the reaction Rh(CH2CHCHCH2)(Cp)* → Rh(cyclo[CCHCHCHCH])(CH2CHCHCH2)* + H* on Rh(111) precovered with 1.9 (Cp) per nm², 1.57 nm² cell | harmonic transition-state theory on RPBE//rev-vdW-DF2 (remark: an adsorbate's ring lies on the surface, and has nearly left its metal; an adsorbed state may be short-lived; may be too fast, as any rise to the separated fragments isn't counted; the reactant is unbound in this method, so this means little) | log10 of the forward rate constant in s⁻¹ (200 °C) 7.1 | log10 of the forward rate constant in s⁻¹ (300 °C) 8.1 | log10 of the forward rate constant in s⁻¹ (400 °C) 8.8
decomposition of surface-bound MoF5 to surface-bound MoF4 and F on Mo(110) with 14.3 coadsorbed Zn atoms per nm², 1.12 nm² surface supercell | harmonic transition-state theory on r²SCAN+rVV10//rev-vdW-DF2 (remark: the same calculation in rev-vdW-DF2 missed its lab check on clean surfaces' barriers; the barrier may be too high, as the path starts above the reactants' lowest state; may be too fast, as any rise to the separated fragments isn't counted) | log10 of the forward rate constant in s⁻¹ (200 °C) 8.6 | log10 of the forward rate constant in s⁻¹ (300 °C) 9.5 | log10 of the forward rate constant in s⁻¹ (400 °C) 10.1 | log10 of the reaction probability per collision from the gas (300 °C) 0.0
(CH3)2NNH2* dissociation to CH3N(CH2)NH2* + H* on PF3/Ru(0001) with 2.9 PF3 species/nm², 1.02 nm² surface supercell | harmonic transition-state theory on rev-vdW-DF2 (remark: this method missed its lab check on clean surfaces' barriers; may be too fast, as any rise to the separated fragments isn't counted) | log10 of the forward rate constant in s⁻¹ (200 °C) 6.7 | log10 of the forward rate constant in s⁻¹ (300 °C) 7.7 | log10 of the forward rate constant in s⁻¹ (400 °C) 8.5
reaction Ir(cod)(Cp)* → Ir(Cp)* + cod* on Ir(100), cod: 1,5-cyclooctadiene | harmonic transition-state theory on rev-vdW-DF2 (remark: this method missed its lab check on barriers; only an estimate, as no saddle converged) | log10 of the forward rate constant in s⁻¹ (200 °C) -19.3 | log10 of the forward rate constant in s⁻¹ (300 °C) -13.7 | log10 of the forward rate constant in s⁻¹ (400 °C) -9.8 | log10 of the backward rate constant in s⁻¹ (300 °C, per site at unit coverages) -42.8 | log10 of the reaction probability per collision from the gas (300 °C) -15.8
elementary step RuF5* + AlCl3* → AlCl3F* + RuF4* on Al/Ru-terminated RuAl(110) | harmonic transition-state theory on rev-vdW-DF2 (remark: this method missed its lab check on barriers; the path may rise further; only an estimate, as no saddle converged; further bonds break past the saddle) | log10 of the forward rate constant in s⁻¹ (200 °C, per site at unit coverages) 11.7 | log10 of the forward rate constant in s⁻¹ (300 °C, per site at unit coverages) 11.9 | log10 of the forward rate constant in s⁻¹ (400 °C, per site at unit coverages) 12.0 | log10 of the backward rate constant in s⁻¹ (300 °C, per site at unit coverages) 1.3
the reaction CH3CCH* → CH3CC* + H* on Al-terminated NiAl(100) | harmonic transition-state theory on optB88-vdW//rev-vdW-DF2 (remark: the same calculation in rev-vdW-DF2 missed its lab check on barriers) | log10 of the forward rate constant in s⁻¹ (200 °C) 0.3 | log10 of the forward rate constant in s⁻¹ (300 °C) 2.6 | log10 of the forward rate constant in s⁻¹ (400 °C) 4.2 | log10 of the backward rate constant in s⁻¹ (300 °C, per site at unit coverages) 4.8 | log10 of the reaction probability per collision from the gas (300 °C) 0.0
reaction Ni(iPr-dad)2* → Ni(iPr-dad)* + iPr-dad* on Ni/Si-terminated NiSi(111) precovered with 3.9 CH3 per nm², 1.54 nm² cell, iPr-dad: 1,4-diisopropyl-1,4-diazabutadiene | harmonic transition-state theory on optB88-vdW//rev-vdW-DF2 (remark: the same calculation in rev-vdW-DF2 missed its lab check on clean surfaces' barriers; DFT didn't follow the whole path; may be too fast, as any rise to the separated fragments isn't counted) | log10 of the forward rate constant in s⁻¹ (200 °C) -6.1 | log10 of the forward rate constant in s⁻¹ (300 °C) -2.9 | log10 of the forward rate constant in s⁻¹ (400 °C) -0.7 | log10 of the reaction probability per collision from the gas (300 °C, if the layer doesn't block it) -11.6